Calculated properties

Within DFT (r2SCAN), ordered Mg1.5Zn0.5Ag [Cmmm] is found to have an occupation n_4d per Ag atom of 9.9, a barycentre of the filled part of the Ag 4d band referenced to the Fermi energy of -5.48 eV, an occupation n_3d per Zn atom of 10 and a barycentre of the filled part of the Zn 3d band referenced to the Fermi energy of -7.68 eV.

Within r2SCAN+rVV10, Rb5O2F [Cmcm] is found to have an occupation n_4p per Rb atom of 6.0, a normalized first moment of the occupied Rb 4p projected density of states about the VBM of -11.12 eV, an occupation n_2p per O atom of 5.4, a normalized first moment of the occupied O 2p projected density of states about the VBM of -0.31 eV, an occupation n_2p per F atom of 5.9 and a normalized first moment of the occupied F 2p projected density of states about the VBM of -4.35 eV.

K3Pu2O7 [Cmc21] was studied in r2SCAN+U, where its occupation n_3p per K atom equals 6.0, its normalized first moment of the occupied K 3p projected density of states about the VBM equals -12.31 eV, its occupation n_6d per Pu atom equals 1.6, its normalized first moment of the occupied Pu 6d projected density of states about the VBM equals -3.31 eV, its occupation n_5f per Pu atom equals 4.7 and its normalized first moment of the occupied Pu 5f projected density of states about the VBM equals -1.91 eV.

Within DFT (r2SCAN), Ti10CrBi4Sb [I422] is found to have an occupation n_3d per Ti atom of 3.0, a barycentre of the filled part of the Ti 3d band referenced to the Fermi energy of -1.40 eV, an occupation n_3d per Cr atom of 5.1, a barycentre of the filled part of the Cr 3d band referenced to the Fermi energy of -1.98 eV, an occupation n_6s per Bi atom of 1.6 and a barycentre of the filled part of the Bi 6s band referenced to the Fermi energy of -11.95 eV.

Within DFT (r2SCAN), Zr4AsP2 [Cmcm] is found to have an occupation n_4d per Zr atom of 3.2, a barycentre of the filled part of the Zr 4d band referenced to the Fermi energy of -2.72 eV, an occupation n_4s per As atom of 1.5, a barycentre of the filled part of the As 4s band referenced to the Fermi energy of -11.83 eV, an occupation n_4p per As atom of 3.8 and a barycentre of the filled part of the As 4p band referenced to the Fermi energy of -3.92 eV.

Within DFT (r2SCAN), ZnCrTiS4 [Imma] is found to have an occupation n_3p per S atom of 4.8 and a normalized first moment of the occupied S 3p projected density of states about the VBM of -3.98 eV.

Within r2SCAN+rVV10, C6H11AlCl2O [P-1] is found to have an occupation n_3p per Al atom of 0.8, a normalized first moment of the occupied Al 3p projected density of states about the VBM of -2.82 eV, an occupation n_1s per H atom of 0.7, a normalized first moment of the occupied H 1s projected density of states about the VBM of -3.30 eV, an occupation n_2p per C atom of 3.0 and a normalized first moment of the occupied C 2p projected density of states about the VBM of -3.09 eV.

CsGaSb2 [C2/c] was studied in r2SCAN+rVV10, where its occupation n_5p per Cs atom equals 5.9, its normalized first moment of the occupied Cs 5p projected density of states about the VBM equals -9.53 eV, its occupation n_4s per Ga atom equals 1.2, its normalized first moment of the occupied Ga 4s projected density of states about the VBM equals -6.69 eV, its occupation n_4p per Ga atom equals 2.1 and its occupation n_5s per Sb atom equals 1.6.

Within DFT (r2SCAN), Cu5Au6In [P2/m] is found to have an occupation n_3d per Cu atom of 9.8, a barycentre of the filled part of the Cu 3d band referenced to the Fermi energy of -2.54 eV, an occupation n_5d per Au atom of 9.7, a barycentre of the filled part of the Au 5d band referenced to the Fermi energy of -4.88 eV, an occupation n_5s per In atom of 1.3 and a barycentre of the filled part of the In 5s band referenced to the Fermi energy of -6.68 eV.

KCrVBr6 [P-31c] was studied in r2SCAN+U+rVV10, where its occupation n_4p per Br atom equals 5.5 and its normalized first moment of the occupied Br 4p projected density of states about the VBM equals -2.97 eV.

Within r2SCAN+rVV10, Tl3SbSe3 [P213] is found to have an occupation n_4p per Se atom of 4.5 and a normalized first moment of the occupied Se 4p projected density of states about the VBM of -2.16 eV.

Within r2SCAN+rVV10, C9H11Cl3N2O3 [P-1] is found to have an occupation n_2p per N atom of 3.6, a normalized first moment of the occupied N 2p projected density of states about the VBM of -4.14 eV, an occupation n_3p per Cl atom of 5.0 and a normalized first moment of the occupied Cl 3p projected density of states about the VBM of -3.19 eV.

TlYbI3 [Cmcm] was studied in r2SCAN+rVV10, where its occupation n_6s per Tl atom equals 2.0, its normalized first moment of the occupied Tl 6s projected density of states about the VBM equals -6.58 eV, its occupation n_6p per Tl atom equals 0.9, its occupation n_5d per Yb atom equals 1.5, its occupation n_4f per Yb atom equals 13.9 and its normalized first moment of the occupied Yb 4f projected density of states about the VBM equals -0.06 eV.

Within DFT (r2SCAN), Am5Ta2O12 [C2/m] is found to have an occupation n_6d per Am atom of 1.1, a barycentre of the filled part of the Am 6d band referenced to the Fermi energy of -4.94 eV, an occupation n_5f per Am atom of 6.3, a barycentre of the filled part of the Am 5f band referenced to the Fermi energy of -0.87 eV, an occupation n_5d per Ta atom of 2.4 and a barycentre of the filled part of the Ta 5d band referenced to the Fermi energy of -6.92 eV.

MnTa4S10 [R3m] was studied in r2SCAN+rVV10, where its occupation n_3d per Mn atom equals 5.4, its barycentre of the filled part of the Mn 3d band referenced to the Fermi energy equals -2.92 eV, its occupation n_5d per Ta atom equals 3.8, its occupation n_3p per S atom equals 4.4 and its barycentre of the filled part of the S 3p band referenced to the Fermi energy equals -3.33 eV.

Tl3US4 [Cmmm] was studied in r2SCAN+rVV10, where its occupation n_3p per S atom equals 4.4 and its normalized first moment of the occupied S 3p projected density of states about the VBM equals -2.60 eV.

CeAs2P3 [P21/m] was studied in DFT (r2SCAN), where its occupation n_4p per As atom equals 3.5, its barycentre of the filled part of the As 4p band referenced to the Fermi energy equals -3.48 eV, its occupation n_3p per P atom equals 3.4 and its barycentre of the filled part of the P 3p band referenced to the Fermi energy equals -4.76 eV.

Ti4Au2Ga5 [P2/m] was studied in DFT (r2SCAN), where its occupation n_3d per Ti atom equals 2.9, its barycentre of the filled part of the Ti 3d band referenced to the Fermi energy equals -1.62 eV, its occupation n_5d per Au atom equals 9.5, its barycentre of the filled part of the Au 5d band referenced to the Fermi energy equals -5.58 eV, its occupation n_4s per Ga atom equals 1.1 and its barycentre of the filled part of the Ga 4s band referenced to the Fermi energy equals -6.72 eV.

BiIn2SnTe4 [P2/m] was studied in r2SCAN+rVV10, where its occupation n_5p per Te atom equals 4.3 and its barycentre of the filled part of the Te 5p band referenced to the Fermi energy equals -3.08 eV.

PbHgBr4 [C2/m] was studied in r2SCAN+rVV10, where its occupation n_6s per Pb atom equals 2.0, its normalized first moment of the occupied Pb 6s projected density of states about the VBM equals -6.46 eV, its occupation n_6p per Pb atom equals 1.4, its occupation n_5d per Hg atom equals 10, its normalized first moment of the occupied Hg 5d projected density of states about the VBM equals -5.78 eV and its occupation n_4p per Br atom equals 5.4.

Within DFT (r2SCAN), Y2AlSn [P21/m] is found to have an occupation n_5p per Sn atom of 3.1 and a barycentre of the filled part of the Sn 5p band referenced to the Fermi energy of -2.43 eV.

Within r2SCAN+rVV10, KCdGeP2 [P-1] is found to have an occupation n_3p per K atom of 6.0, a normalized first moment of the occupied K 3p projected density of states about the VBM of -14.20 eV, an occupation n_4d per Cd atom of 10, a normalized first moment of the occupied Cd 4d projected density of states about the VBM of -8.59 eV, an occupation n_4s per Ge atom of 1.3 and a normalized first moment of the occupied Ge 4s projected density of states about the VBM of -9.16 eV.

Within r2SCAN+rVV10, C19H12ClN3O [P-1] is found to have an occupation n_2p per C atom of 2.7, a normalized first moment of the occupied C 2p projected density of states about the VBM of -5.26 eV, an occupation n_1s per H atom of 0.7, a normalized first moment of the occupied H 1s projected density of states about the VBM of -6.38 eV, an occupation n_2p per O atom of 4.6 and a normalized first moment of the occupied O 2p projected density of states about the VBM of -3.96 eV.

La6GeAs3Cl2 [C2/m] was studied in r2SCAN+rVV10, where its occupation n_3p per Cl atom equals 5.3 and its barycentre of the filled part of the Cl 3p band referenced to the Fermi energy equals -6.83 eV.

Within DFT (r2SCAN), Sc8Ge3Te4S [R-3m] is found to have an occupation n_5s per Te atom of 1.7, a barycentre of the filled part of the Te 5s band referenced to the Fermi energy of -12.31 eV, an occupation n_5p per Te atom of 4.7, a barycentre of the filled part of the Te 5p band referenced to the Fermi energy of -3.92 eV, an occupation n_3p per S atom of 4.8 and a barycentre of the filled part of the S 3p band referenced to the Fermi energy of -5.16 eV.

Within DFT (r2SCAN), Sr2Pd4ZnSn3 [P-4m2] is found to have an occupation n_5p per Sn atom of 3.1 and a barycentre of the filled part of the Sn 5p band referenced to the Fermi energy of -2.66 eV.

BaCe(AsO4)2 [P-3] was studied in DFT (r2SCAN), where its occupation n_5p per Ba atom equals 6.0, its normalized first moment of the occupied Ba 5p projected density of states about the VBM equals -10.40 eV, its occupation n_5d per Ce atom equals 1.4, its normalized first moment of the occupied Ce 5d projected density of states about the VBM equals -3.31 eV, its occupation n_4f per Ce atom equals 0.9 and its normalized first moment of the occupied Ce 4f projected density of states about the VBM equals -1.67 eV.

Ta2Ga2Al [C2/c] was studied in DFT (r2SCAN), where its occupation n_3p per Al atom equals 2.1 and its barycentre of the filled part of the Al 3p band referenced to the Fermi energy equals -4.74 eV.

Within DFT (r2SCAN), Ba2NdSbO6 [R-3] is found to have an occupation n_5p per Ba atom of 5.9, a normalized first moment of the occupied Ba 5p projected density of states about the VBM of -10.68 eV, an occupation n_5d per Nd atom of 1.4, a normalized first moment of the occupied Nd 5d projected density of states about the VBM of -2.25 eV, an occupation n_5s per Sb atom of 0.7 and a normalized first moment of the occupied Sb 5s projected density of states about the VBM of -6.95 eV.

TlPb2PuBr8 [P2/m] was studied in r2SCAN+U, where its occupation n_6d per Pu atom equals 1.8, its occupation n_5f per Pu atom equals 5.2, its normalized first moment of the occupied Pu 5f projected density of states about the VBM equals -0.71 eV, its occupation n_4p per Br atom equals 5.4 and its normalized first moment of the occupied Br 4p projected density of states about the VBM equals -1.96 eV.

NiAu6Zn2 [C2/m] was studied in DFT (r2SCAN), where its occupation n_3d per Ni atom equals 9.0, its barycentre of the filled part of the Ni 3d band referenced to the Fermi energy equals -1.04 eV, its occupation n_5d per Au atom equals 9.8, its barycentre of the filled part of the Au 5d band referenced to the Fermi energy equals -4.76 eV, its occupation n_3d per Zn atom equals 10 and its barycentre of the filled part of the Zn 3d band referenced to the Fermi energy equals -7.73 eV.

Within DFT (r2SCAN), Sc4Sb2AsS [P2/m] is found to have an occupation n_4s per As atom of 1.6, a barycentre of the filled part of the As 4s band referenced to the Fermi energy of -11.52 eV, an occupation n_4p per As atom of 4.1, a barycentre of the filled part of the As 4p band referenced to the Fermi energy of -3.34 eV, an occupation n_3p per S atom of 4.8 and a barycentre of the filled part of the S 3p band referenced to the Fermi energy of -5.17 eV.